Simulation summary

With r2SCAN, we obtain for ZrFeAl (Imma) a ΔH_f of -0.40 eV per atom.
Calculations on C20H14F4O4 (P-1) with r²SCAN+rVV10 yield a ΔH_f of -0.37 eV per atom.
With r2SCAN, we obtain for Ni5FeTi6 (P2/m) a ΔH_f of -0.32 eV per atom.
With r2SCAN, we obtain for Al3V4Ti2C3 (C2/c) a ΔH_f of -0.67 eV per atom.
With r²SCAN+U, we obtain for CaNiCoO9P2 (Pm) a ΔH_f of -2.19 eV per atom.
With r²SCAN+rVV10, we obtain for C11H21N3 (Cc) a ΔH_f of -0.14 eV per atom.
Calculations on Cu8Ba8O19 (P1) with r2SCAN yield a ΔH_f of -1.76 eV per atom.
With r²SCAN+rVV10, we obtain for PuNa2Rb2Se4 (C2/m) a ΔH_f of -1.43 eV per atom.
Calculations on GaZn2MgSr (Imm2) with r2SCAN yield a ΔH_f of -0.29 eV per atom.
Calculations on Sn5SeS4 (I4/mmm) with r²SCAN+rVV10 yield a ΔH_f of -0.42 eV per atom.
With r2SCAN, we obtain for NbZnSr2O6 (R-3) a ΔH_f of -2.66 eV per atom.
With r2SCAN, we obtain for Ru6Th2C5 (P4/mbm) a ΔH_f of -0.26 eV per atom.
Calculations on Sn2Zn2RbCs3 (Pm) with r2SCAN yield a ΔH_f of -0.25 eV per atom.
Calculations on IrNi2Mg (Cmmm) with r2SCAN yield a ΔH_f of -0.11 eV per atom.
With r2SCAN, we obtain for Zn4Y2CaSi4 (Immm) a ΔH_f of -0.52 eV per atom.
With r2SCAN, we obtain for CuTlSb2S4 (Cmcm) a ΔH_f of -0.30 eV per atom.